Computed values

* Ac2O3 in P-3m1: r²SCAN total magnetic moment per atom 0.00 Bohr magnetons per atom
* Ni3Zn10O16 in C2/m, (001) facet, ISPIN = 1: r²SCAN (remark: may be polar) γ_surf 1.45 J/m^2